Simulation summary

When Si on Al's site next to interstitial H in α-Al2O3 (R-3c) (net spin 0 μB at charge +2 and 1 μB at charge +1) is calculated with r2SCAN meta-GGA (remark: it has rearranged away from the named sites; one charge is never the lowest (negative U); the pair isn't bound at some charges; such energies were too low in their lab check), the vertical excitation energy from the defect level to the CBM, initial charge state +1 is 6.31 eV and the vertical emission energy for radiative hole capture at charge state +1 is 0.84 eV.

We ran optB88-vdW//rev-vdW-DF2 on the reaction HCHO* → CH2* + O* on Mo(110) precovered with 10.7 F per nm² (1.12 nm² cell) (remark: not checked against measurements; the layer rearranges into a higher form than its reference, and a lower one may exist; the layer has a lower arrangement that the search missed) and found that its reaction energy with each species adsorbed separately is -1.40 eV.

We ran DFT (PBEsol) on intergranular diffusion of P along the Σ5 (310)[001] symmetrical tilt boundary in fcc Rh (remark: the same calculation in r2SCAN missed its lab check) and found that its activation energy for diffusion along [001] (including any defect formation energy) is 1.53 eV, its activation energy for diffusion along [1-30] (including any defect formation energy) is 1.82 eV, its activation energy difference relative to bulk diffusion, along the easiest direction is -0.98 eV and its activation enthalpy of s·δ·D_gb relative to volume diffusion, lowest-energy direction is -2.74 eV.

When B2H6/β-Si3N4(0001) (clean surface) (coverage 0.67 × 10¹⁴ cm⁻², molecular state) is calculated with r2SCAN+rVV10 (remark: the surface is metastable, as it has a lower form; at best metastable, as a reacted form is lower in r2SCAN+rVV10), the adsorbate net charge from Bader analysis is 0.00 e and the vacuum energy level shift on adsorption is -0.43 eV.

When a C atom (in C6H18N3Sn; bonded to 3 H and N; one of 6 alike) of the adsorbed product of the step O-H* + Sn(NMe2)4 → O-Sn(NMe2)3* + HNMe2 on (111) facet of In2O3 in the bixbyite structure, hydroxylated to 3.4 bridging OH per nm² (θ = 0.56 nm⁻²) is calculated with HSE06 ΔSCF on r2SCAN+rVV10 geometries (remark: not checked against measurements; the product may have lower forms), the C 1s core-level shift (CLS) referenced to C with 3 H and one N as bonded neighbors in the isolated Sn(NMe2)4 molecule is -0.91 eV.

When a nearest-neighbor Sn_Au–V_Au pair in Au (in the lowest-lying minimum on its diffusion path) is calculated with DFT (PBEsol) (remark: a rival form or path lies close; this method missed its lab check), the V_rel is -2.8 Å3.

We ran r2SCAN on HSE06 geometries on the point defect C_O in rutile SnO2 (charge +3, spin 1/2, about C1 symmetry, nucleus: Sn with 6 O at 1.98 to 2.29 Å, 3.16 Å from the atom with the most spin) (remark: this charge is never the stable one; a lower, rearranged state exists) and found that its spin density integrated over the atom's Voronoi cell is 0.005 electrons.

We ran r2SCAN+rVV10//rev-vdW-DF2 on the reaction Ru(C6H6)(tmm)* → Ru(tmm)* + C6H6* on Ru(0001) precovered with 7.5 CO per nm² (1.59 nm² cell, tmm: trimethylenemethane) (remark: the same calculation in rev-vdW-DF2 missed its lab check on clean surfaces' barriers; any barrier to entering the layer is left out; DFT didn't follow the whole path) and found that its transition-state energy referenced to the vapour-phase reactant is -1.09 eV.

When perovskite CaTiO3 with 1 Na for Ca and 1 Ta for Ti in 8 formula units (one quasi-random cell, stress-free, space group P1, pseudocubic axes a ≤ b ≤ c, single domain at 0 K and fixed strain) is calculated with DFT-LDA (remark: the same calculation in r2SCAN+rVV10 missed its lab check; the perovskite cell's tilts and polarity may come from its cation order; the cell is polar, so this may be a frozen ferroelectric's response; r2SCAN+rVV10 overestimates undoped CaTiO3's permittivity), the dielectric constant along b between fields of ±1 MV/cm is 132, the polarisation response to a 1 MV/cm field along b, in the less polarisable sense is 11.43 μC cm⁻², the stored energy density U under an electric field of 1 MV/cm in the less polarizable sense along b is 4.58 J/cm³, the ΔP_b from 0 to 1 MV/cm (E ∥ b, softer sense) is 11.82 μC cm⁻² and the stored energy density at 1 MV/cm along the b axis for the softer field polarity is 4.74 J/cm³.

We ran optB88-vdW on rev-vdW-DF2 geometries on an ordered monolayer of the carboxylic acid C7HF5O2 (R-COOH → RCOO* + H*, R = pentafluorophenyl, H* on a surface anion) on bare monoclinic ZrO2(-111) (remark: this kind of calculation missed its lab check) and found that its coverage Γ with the lowest energy per adsorbed molecule (2.25 or 3.38) is 2.25 molecules/nm².

When the aqueous oxidation of the Si-Si bond of Si(SiH3)(OH)2-SiH3 (a cluster model of silicon) by HO2⁻ (4 further explicit waters, etchant at 1 mol/L, multistep oxidation) is calculated with ωB97M-V/SMD//B3LYP-D4 (remark: this method missed its lab check), the ΔG of the reactant complex vs. separated reactants (25 °C) is -15.8 kJ mol⁻¹, the Gibbs free energy change at 25 °C from the separated reactants to transition state 1 (Si-O bond-forming step) is 12.4 kJ mol⁻¹, the ΔG(INT) vs. separated reactants (adduct, 25 °C) is 0.9 kJ mol⁻¹, the Gibbs free energy of TS2 (Si–O formation, Si–Si and O–O cleavage, H transfer) relative to the separated reactants at 25 °C is 12.4 kJ mol⁻¹ and the ΔG_PC relative to isolated reactants (T = 25 °C) is -563.9 kJ mol⁻¹.

When a Zn atom (bonded to 5 O; to 4 O without the defect; 2.66 Å from the defect) at interstitial H (charge -1; as a hydroxyl; nearest metals Zn at 2.3 Å, Zn at 2.7 Å, Zn at 2.7 Å, Ga at 2.8 Å and In at 2.8 Å) in amorphous In-Ga-Zn-O (In:Ga:Zn = 1:1:4) is calculated with HSE06 on r2SCAN geometries (remark: such values missed their lab check; a learned potential made the glass; metals trap two of the electrons, and in HSE06 such forms are almost never as stable as charge +1; includes a lasting rearrangement of the glass; the sign means little, as η is near 1), the ⁶⁷Zn quadrupolar coupling constant C_Q is -9.9 MHz.

We ran HSE06 hybrid DFT on the point defect Tc_Ti in rutile TiO2 (P42/mnm, No. 136) (spin magnetic moments of 0 and 1 μB in charge states +3 and +2, respectively) (remark: depends on the cell's size; such values missed their lab check) and found that its PL FWHM (0 K, electron capture, initial charge +3) is 0.57 eV.

We ran r2SCAN ΔSCF on HSE06 geometries on a Si atom (bonded to 3 O at 1.63 to 1.65 Å and 1 Si at 2.41 Å; 1.5 Å from the defect's centre; 1.3 Å into the amorphous SiO2 from the interface) at an O vacancy (charge 0; 2.7 Å into the amorphous SiO2 from the interface) in a stack of SiO2/Si0.5Ge0.5(001) strained to Si (remark: atoms' shifts narrowly missed their lab check; one small model of the interface; the alloy is an ordered stand-in; the frozen core made Si's shifts 12% too large in test molecules) and found that its ΔE_B(Si 2p) relative to the same atom in the defect-free system is -0.69 eV.

We ran rev-vdW-DF2 on the band of the O-H stretch of hydrogen-bonded OH bonded to Si (the 2nd highest in wavenumber of 3 such; one mode per cell) at the reacting site after the step O-H* + HfCl4 → O-HfCl3* + HCl on 4H-SiC(0001) passivated with one OH group per surface silicon (simulation cell of 1.0 nm²) (remark: not checked against measurements; an idealized termination; the product may have lower forms) and found that its IR band intensity per simulation cell (electric field along the surface normal) is 230 km/mol.

When GaAs(110) slab, initially bare, with H surface coverage of 13.3 atoms per square nanometre (cell area 1.35 nm²) is calculated with r2SCAN+rVV10 (remark: a rebuilt layer, which a real surface needn't reach; from a provisional projection), the avg. ICOHP (As–Ga back bonds, intact), before modification, surface As binding 1 added H is -5.19 eV and the ⟨ICOHP⟩ of intact As–Ga backbonds, after modification, surface As with 1 added H is -4.94 eV.

We ran HSE06 hybrid DFT on Ca on Ga's site next to Li on Ga's site in beta-Ga2O3 (C2/m) (in its lowest form at each charge) (remark: the supercell may bias an open shell's anisotropy; not checked against measurements) and found that its defect level E(-1/-2) − E_v, hydrostatic strain with ΔV/V₀ = -1.5% is 2.216 eV, its defect level E(-1/-2) − E_v, hydrostatic strain with ΔV/V₀ = +1.5% is 2.170 eV, its ε(-1/-2) − E_VBM at -2% biaxial (001) strain is 2.168 eV, its ε(-1/-2) − E_VBM at +2% biaxial (001) strain is 2.139 eV, its ε(-1/-2) − E_VBM under [100] uniaxial stress at -1% strain is 2.167 eV and its ε(-1/-2) − E_VBM under [100] uniaxial stress at +1% strain is 2.215 eV.

We ran LAK on r2SCAN geometries on α-Ga2O3 (R-3c) with a 4.17% Cl fraction on the O sublattice (2.6×10²¹ cm⁻³) (periodic neutral impurities, r2SCAN lattice of the undoped host, spin-orbit coupling neglected) (remark: not checked against measurements) and found that its E_F relative to the CB edge (undoped host, rigid bands, equal number of added electrons) is 1.784 eV and its density of states at the Fermi energy for a rigid-band model of the pristine host with equal electron density is 3e+21 per eV per cm³.

When Si–N bond cleavage in the silicon nitride cluster model Si(NH2)(OH)2-NH2 by two HF molecules in aqueous solution (3 extra explicit H2O, [preassociated etchant] = 1 M, associative mechanism) is calculated with PBE0-D3(BJ)/SMD//B3LYP-D4 (remark: this method missed its lab check; ωB97M-V's Si-N barriers are far below those from measured etch rates), the largest free energy barrier at 25 °C measured from the reactants or any preceding minimum is 42.7 kJ mol⁻¹ and the log10 of the per-bond transition state theory rate in s⁻¹ at 25 °C with 1 M preformed etchant complex is 5.3.

We ran rev-vdW-DF2 on the reaction C6H6* → cyclo[CCHCHCHCHCH]* + H* on Si-terminated tetragonal WSi2(112) precovered with 14.5 Si per nm² (A = 1.24 nm²) (remark: the search may have missed a lower arrangement of the layer) and found that its C-H bond length in the transition state (breaking bond) is 1.28 Å, its modulus of the imaginary harmonic frequency of the transition structure on a rigid slab is 87 cm^-1, its Bader charge on the adsorbate in the transition state (net) is -0.49 e and its change in forward activation energy on including zero-point energy is -0.14 eV.

We ran r2SCAN meta-GGA on Co on C's site in ZrC (Fm-3m) and found that its Bader charge on Co is -0.93 e, its magnetic moment on the Co atom is 1.62 Bohr magnetons, its V_rel is 10.9 Å3 and its minimum Co-Zr distance is 2.54 Å.

We ran r2SCAN+rVV10 on a C atom (in a molecule with no bond to the surface; bonded to 2 O and C) of intact adsorbed EtCOOH on Si(100)(2×1) with 0.5 ML OH and 0.5 ML H paired on each dimer, with OH confined to one side of the row (θ = 0.85 nm⁻²) (remark: the surface is metastable, as it has a lower form; at best metastable, as a reacted form is lower) and found that its minimum C–O bond length is 1.22 Å, its max. C-O bond distance is 1.32 Å, its bond length d(C-C) is 1.50 Å and its vertical offset Δz from the highest non-H atom of the pre-adsorption surface is 1.3 Å.

When a surface Ta atom (bonded to H and 10 Ta, and to N and Si of the adsorbate; 0.2 Å above the adsorbate-free surface's top heavy atom) beside reacted trisilylamine (split into H3NSi3 (on Ta) and 6 × H (on Ta)) on pristine tantalum (110) substrate (θ = 0.81 nm⁻²) is calculated with r2SCAN ΔSCF on r2SCAN+rVV10 geometries (remark: its lab check passed, but had no case like this; other products may be lower), the Ta 4f7/2 binding energy (referenced to the Fermi level, calibrated to one measured line) is 22.52 eV, the ΔE_B(Ta 4f7/2) relative to the substrate line is 0.95 eV, the initial-state component of the Ta 4f7/2 binding energy shift with respect to the substrate line is 0.97 eV and the relaxation contribution to the Ta 4f7/2 chemical shift with respect to the substrate peak is -0.02 eV.

When the gas-phase dissociative electron attachment e⁻ + Mg(SiMe3)Cl → MgCl + SiMe3⁻ is calculated with r2SCAN-D4//ωB97X-D3(BJ) (remark: not checked against measurements), the 0 K thermochemical threshold energy is 1.50 eV.

When the point defect Cu_Y in cubic Y2O3 (charge -1, spin 1/2, on the Y site with 6 O at a mean 2.28 Å, about C1 symmetry, nucleus: Y with 6 O at 2.24 to 2.37 Å, 3.33 Å from the atom with the most spin) is calculated with r2SCAN on HSE06 geometries, the spin density integrated over the atom's Voronoi cell is -0.001 electrons.

When the (31-44) twin boundary in hcp Ti is calculated with DFT (PBEsol) (remark: not checked against measurements; may depend on the cell's size), the W_sep is 3.72 J/m^2.

We ran ωB97M-V/SMD//B3LYP-D4 with 12 explicit outer waters and a learned potential's vibrations on the aqueous conversion of [La(NO3)(OH)(H2O)6]⁺ (square antiprismatic, singlet, ligand bound by 1 O) to [La(NO3)(OH)(H2O)5]⁺ (capped trigonal prismatic, singlet, ligand bound by 1 O) (balanced by liquid water; ligand, in any protonation state: nitrate) (remark: not checked against measurements; unsure by about 10 kJ/mol) and found that its standard Gibbs free energy change at 25 °C is 18.0 kJ mol⁻¹.

We ran B2GP-PLYP-D3(BJ)//ωB97X-D3(BJ) on the gas-phase dissociative ionization e⁻ + V(NtBu)F3 → V(NtBu)F2⁺ + F + 2 e⁻ (remark: not checked against measurements) and found that its 0 K thermochemical threshold energy is 13.74 eV.

We ran r2SCAN-D4//ωB97X-D3(BJ) on the gas-phase abstraction Ru(Me-amd)2(CO)2 + CH3 → Ru(CH3NC(CH2)NCH3)(Me-amd)(CO)2 + CH4 (Me-amd: N,N'-dimethylacetamidinate) (remark: the same calculation in ωB97M-V missed its lab check on transition metals' reaction enthalpies) and found that its enthalpy change of the reaction at 298 K is -48.2 kJ mol⁻¹.

When an O atom (bonded to 4 In at 2.10 to 2.41 Å) in amorphous In-Zn oxide (In:Zn = 5:1) (defect-free, quenched sample 7) is calculated with HSE06 on r2SCAN geometries (remark: such values missed their lab check; a learned potential made the glass; the sign means little, as η is near 1), the ¹⁷O NMR quadrupolar coupling parameter C_Q is 3.35 MHz.

We ran BEEF-vdW on rev-vdW-DF2 geometries on an ordered monolayer of the thiol C4H10S (R-SH → RS* + H*, R = butyl, H* on a surface anion) on bare tetragonal SrTiO3(001), TiO2-ended (surface density 4.95 molecules per nm², 3 in each cell) (remark: not checked against measurements; protons moved, so the layer isn't quite the equation's product) and found that its energy of reaction per attached molecule starting from the unfunctionalised substrate and the gas (negative if downhill) is -0.98 eV.

We ran PW6B95-D3(BJ)//ωB97X-D3(BJ) on the homogeneous gas-phase protolytic reaction between SiHCl3 and PH3 producing PH2SiHCl2 and HCl and found that its enthalpy change of the reaction at 298 K is 70.5 kJ mol⁻¹.